According to r2SCAN, Zn in place of Ga at the interface of ErAs(001) on GaAs(001), ending in As (1.56×10¹⁴ per cm²) (remark: the Fermi level reaches a band edge; an idealized interface; this method failed its lab check on Si and Ge) has a Schottky barrier height for electrons, φBn of 0.97 eV and a p-type SBH of -0.01 eV.

At the r2SCAN+rVV10 with HSE06 band edges level, rhombohedral LaCuO2 (01-12) on top of tetragonal AlGaAs2 (001) [zincblende (100)] shows a valence-band offset (film minus the substrate) of -1.37 eV and a conduction-band offset (film minus the substrate) of 0.69 eV.